HSE06 gives the O self-interstitial next to the O self-interstitial in hexagonal lanthanum oxide (charge -1, spin 1/2, about C1 symmetry, nucleus: O with 4 La at 2.34 to 2.41 Å and 2 O at 2.41 to 2.56 Å, 2.41 Å from the atom with the most spin) (remark: this charge is never the stable one) a principal ¹⁷O hyperfine value (smallest in size) of -3.50 MHz, a principal ¹⁷O hyperfine value (middle in size) of -3.62 MHz, a principal ¹⁷O hyperfine value (largest in size) of -69.8 MHz and a core-polarization part of the isotropic ¹⁷O hyperfine coupling of 19.1 MHz.
r2SCAN gives an Al dopant on an Y site next to a Zr dopant on an Y site in cubic yttrium oxide (space group Ia-3) (most stable configuration of each charge state) (remark: the supercell may bias an open shell's anisotropy; unreliable, as a carrier is only weakly bound; not checked against measurements) a slope of the formation energy with tensile biaxial strain in the (001) plane (charge 0, minimum over orientations) of 60 meV/%, a slope of the formation energy with tensile biaxial strain in the (001) plane (charge 0, maximum over orientations) of 208 meV/%, a slope of the formation energy with tensile strain under uniaxial stress along [110] (charge 0, minimum over orientations) of -23 meV/% and a slope of the formation energy with tensile strain under uniaxial stress along [110] (charge 0, maximum over orientations) of 127 meV/%.
r2SCAN+rVV10 predicts that the reaction Si-H + H2 → Si-H + H2 of one molecule with one Si-H bond in silicon-rich hydrogenated amorphous silicon nitride (SiN:H) with 13% H (modelled as Si52N56H16) (at one 1.49 Å bond picked for a low transition state, with the attacked Si bonded to 1 H, 2 N and 1 Si, and the leaving H to 1 Si) (remark: the glass is a bond-switching model; other bonds change too) has a zero-point correction to the transition-state energy (relative to the free gas and the empty glass) of 0.11 eV.
PBEsol + harmonic transition-state theory on rescaled r2SCAN geometries and vibrations predicts that H interstitial migration in nickel disilicide (space group Fm-3m) (over-barrier hopping only) (remark: not checked against measurements; most of the impurity would be trapped at vacancies, so a measured diffusivity would be lower; reaching this path from the most stable site may cost more) has a log10 of the diffusivity in m²/s (100 °C) of -10.7, a log10 of the diffusivity in m²/s (400 °C) of -8.5, a log10 of the diffusivity in m²/s (800 °C) of -7.8, an activation energy of diffusion (Arrhenius slope at 400 °C) of 0.31 eV and a log10 of the diffusion prefactor D0 in m²/s (400 °C) of -6.2.
optB88-vdW on rev-vdW-DF2 geometries gives an ordered monolayer of the thiol C6H5F9S (R-SH → RS* + H*, R = 1H,1H,2H,2H-perfluorohexyl, H* on a surface anion) on bare anatase TiO2(101) (remark: not checked against measurements; a small difference, which magnifies errors; at one density or more, protons moved, so the layer isn't quite the equation's product) a reaction energy per added molecule (on going from 2.07 to 2.58 per nm², negative if favourable) of -1.7 eV and a reaction energy per added molecule (on going from 2.58 to 3.45 per nm², negative if favourable) of -1.4 eV.
r2SCAN predicts that an H atom (neighbours Zn at 1.68 Å (which has 3 O), Ga at 1.69 Å (4 O); nearest O at 2.33 and 2.41 Å) at an O vacancy with one H 2.5 Å away (charge 0; as H on metal; the missing O was bonded to 1 In, 1 Ga and 1 Zn; the metals nearest to the vacant site are In at 2.0 Å, Zn at 2.2 Å, In at 2.6 Å, Ga at 3.1 Å and Zn at 3.1 Å) in amorphous InGaZnO4 of low density (5.24 g/cm³) (remark: not checked against measurements; a learned potential made the glass; this form is never the stable one in HSE06) has an isotropic ¹H hyperfine coupling of 39.8 MHz, a principal ¹H hyperfine value (smallest in size) of 37.8 MHz, a principal ¹H hyperfine value (middle in size) of 38.3 MHz and a principal ¹H hyperfine value (largest in size) of 43.3 MHz.
r2SCAN+rVV10 with HSE06 band edges gives the Mn interstitial in cristobalite-like germanium diselenide (space group I-42d) (remark: a lower state may be missing; a charge may not be stable; a further charge may be stable) a lowest stable charge of -3 e.
r2SCAN+rVV10 predicts that the reaction 1/2 F2(g) → F(surface) on F-covered Ru(10-10) at a coverage of 8.7 F atoms/nm², starting from the clean surface (0.92 nm² surface cell) (remark: this method missed its lab check; its electronic state is in doubt; r2SCAN+rVV10's magnetism here may be an artefact) has a mean reaction energy (from zero up to this coverage) of -3.39 eV and a mean reaction energy (from 6.5 per nm² up to this coverage) of -3.17 eV.